First-principles data

C on Si's site with added H near the interface of nitrided SiO2 on the polar faces of 4H-SiC, 0.7 Å into the 4H-SiC from interface 1, the Si face, (0001), of 4H-SiC against nitrided SiO2 / HISS (remark: one site in one model; one charge is only metastable; the passivant doesn't stay bonded at the defect; its depth differs with its charge; the same calculation in HSE06 missed its lab check) / E_t − E_v (+3/+2), 4H-SiC -0.78 eV / E_t − E_v (+3/+1), 4H-SiC -0.67 eV / E_t − E_v (+2/+1), 4H-SiC -0.56 eV